Formula & Space group & System & Theory & Remark & Result \\
\hline
La$_2$IrGe$_3$ (lanthanum iridium germanide) & Fmmm & Mn$_{\mathrm{Ir}}$ defect, 1 out of 4 & r2SCAN & - & D(E) averaged from about 0.4 eV below to about 0.4 eV above E$_F$ 0.460 states/eV per atom; spin polarization near the Fermi level -11.87 %; net μ$_{spin}$ per cell 2.862 Bohr magnetons; largest local spin magnetic moment μ$_{spin}$ 3.615 Bohr magnetons \\
intermetallic Sc$_3$NiZn$_2$ & P4/mmm & - & r2SCAN & - & ΔE$_f$ -0.44 eV/atom \\
Ba$_2$CaMoO$_6$ (barium calcium molybdenum oxide) & C2/m & - & PBEsol & - & ΔE$_f$ -2.79 eV/atom \\
WReS$_4$ (tungsten rhenium sulfide) & Pmmn & nanosheet, 2 monolayers & rVV10 & - & D(E) averaged from about 0.2 eV below to about 0.2 eV above E$_F$ 0.493 states/eV per atom \\
La$_2$Ta$_4$SiGe$_3$C$_2$ & I4mm & - & PET-MAD-S 1.6 (machine-learned potential) & - & VRH shear modulus G 83.98 GPa; E$_{Hill}$ 209.2 GPa; frequency of the highest optical mode at Γ in the computed cell 731.9 cm-1; enthalpy of mixing ΔH$_{mix}$ from the P4/mmm end members LaTa$_2$Si$_2$C and LaTa$_2$Ge$_2$C -1.559 meV atom⁻¹; ν (Hill average) 0.245; polycrystalline longitudinal sound velocity 5.017 km/s \\
NbCoP (niobium cobalt phosphide) & Pnma & (010) surface, film 7.1 angstroms in thickness & r2SCAN & - & ionisation energy 4.38 eV \\
Ti2Ni2GeSi & Pmc21 & - & HSE06 & - & D(E) averaged from about 0.4 eV below to about 0.4 eV above E$_F$ 0.237 states/eV per atom \\
intermetallic Hf$_2$ZnIn(110) surface & P4/mmm & film 6.4 angstroms in thickness & r2SCAN+SOC & doubtful: it includes the strain energy of another functional's geometry & surface energy σ 1.59 J/m² \\
Y2PdAuAl4 & Amm2 & (010) surface, 4.3 Å film & r2SCAN+rVV10 & - & surface energy σ 1.66 J/m² \\
barium manganese niobate & P-3m1 & V$_{\mathrm{O}}^{0}$ defect (next to 1 Mn and 1 Nb), 30-site supercell & r2SCAN & - & net μ$_{spin}$ per cell 8 Bohr magnetons; largest local spin magnetic moment μ$_{spin}$ 4.286 Bohr magnetons \\
Sr$_2$PdPt$_3$Sb$_4$ (strontium palladium platinum antimonide) & P-4m2 & Sb$_{\mathrm{Sr}}^{0}$ defect, 30-atom cell, chemical potentials of the pure elements & PBEsol & - & E$_f$ 2.72 eV \\
intermetallic HfIrCu$_4$ & F-43m & Sc$_{\mathrm{Hf}}$ defect, 1 out of 4 & r2SCAN & - & D(E) averaged from about 0.4 eV below to about 0.4 eV above E$_F$ 0.613 states/eV per atom \\
Al3PAsSb & P3m1 & neutral As vacancy (site 1 of 2), 48-atom cell & BEEF-vdW & - & calculated HOMO-LUMO gap 0.000 eV \\
Mg$_3$HgS$_4$ (magnesium mercury sulfide) & Pmn2$_1$ & Bi$_{\mathrm{Mg}}$ defect (site 2 of 2), 1 out of 12 & PBEsol & - & calculated maximum gap around the Fermi energy 1.425 eV; calculated HOMO-LUMO gap 0.046 eV \\
Al$_{10}$Ge$_2$O$_{19}$ & Cmc2$_1$ & - & HSE06 & - & lattice parameter along the a axis 5.864 Å; length of lattice vector b 30.51 Å; cell length c 7.747 Å \\
ScVO$_3$ (scandium vanadium oxide) & R3c & - & r2SCAN-L & - & magnetization M 0.40 μ_B/atom \\